Computed values

formula	symmetry	case	functional	remark	result
A15 Cr3Ir	-	-	LDA	doubtful: it includes the strain energy of another functional's geometry	E_f -0.06 eV/atom
SrZrFe4Ge4	#12	-	MACE-MPA-0 (machine-learned potential)	doubtful: it relaxed to a cell whose proportions differ from the given one's by over 8%	polycrystalline shear modulus in the Voigt-Reuss-Hill approximation 43.06 GPa; Young's modulus (Voigt–Reuss–Hill average) 110.4 GPa; Poisson's ratio νH in the Hill approximation 0.281; longitudinal wave speed cL in a polycrystal 4.494 km/s; transverse sound velocity vt of the polycrystalline aggregate 2.479 km/s; θD from elastic constants 323.6 K
Pd3Al	#139	-	PET-MAD-S 1.6 (machine-learned potential)	-	atomic volume 14.5 Å³ per atom
LiNi5	#155	-	PBEsol	-	E_f 0.03 eV/atom
YGa2AlN4	I-4	-	r2SCAN	-	electron band mass 0.26 m_e
MgSnTe2	#129	-	r2SCAN	-	reflectivity at 589 nm 50.11 %; RI at 193 nm 1.471; optical extinction coefficient at a wavelength of 193 nm 2.106
Ca2AuO2Cl	#166	biaxially strained by +2% in the (0001) plane, cell otherwise fixed	HSE06+BSE	-	exciton binding energy (lowest direct state) 0.772 eV; optical gap (lowest bright exciton) 3.414 eV; refractive index at 589 nm including excitonic effects 2.172
Cs2MgPb	#63	-	MACE-MPA-0 (machine-learned potential)	-	bulk elastic modulus 12 GPa
RuGaCl6	#148	-	r2SCAN	-	polycrystalline shear modulus in the Voigt-Reuss-Hill approximation 30.00 GPa; Young's modulus (Voigt–Reuss–Hill average) 73.74 GPa; C11 74.51 GPa; C12 18.24 GPa; C13 33.34 GPa; C33 99.18 GPa
C4H4N6S2	C2/c	-	r2SCAN+rVV10	doubtful	electron band mass 6.14 m_e
Ni2FeTaO6	#146	-	HSE06	doubtful	harmonic mean of the directional hole effective masses 2.382 m_e
ScHfP2	R-3m	-	RPA@r2SCAN	doubtful: it includes the strain energy of another functional's geometry	E_f -1.48 eV/atom
Al5PAs3Sb	#21	C2 atomic arrangement with 40% mixed pairs	PBEsol	doubtful: a label or description may not fit the structure that was computed	relative energy taking the Imm2 atomic ordering with 20% unlike-species pairs as zero 1.505 meV per atom
TiMo2	Fd-3m	-	PBEsol	-	density of electronic states g(E) within roughly 0.2 eV on either side of the Fermi level 0.576 states/eV per atom
Y2Co2CSn2	C2/m	-	PET-OMat-S (machine-learned potential)	-	polycrystalline shear modulus in the Voigt-Reuss-Hill approximation 36.91 GPa; Young's modulus (Voigt–Reuss–Hill average) 97.49 GPa; Poisson's ratio νH in the Hill approximation 0.321; longitudinal wave speed cL in a polycrystal 4.499 km/s; transverse sound velocity vt of the polycrystalline aggregate 2.312 km/s; θD from elastic constants 290.3 K
Ca2ZrTiO6	#123	-	PBEsol	doubtful	harmonic mean of the directional hole effective masses 1.449 m_e